Calculated properties

When Ag_Cu substitution at the (112)[1-10] STGB in θ-CuAl2 (boundary loaded with 1.21 solute atoms per nm²) is calculated with r2SCAN meta-GGA (remark: may include another fault beside the boundary; a lower structure may exist), the minimum Ag-Al distance is 2.51 Å, the minimum Ag-Cu distance is 2.61 Å and the expansion normal to the boundary relative to the clean boundary is 0.06 Å.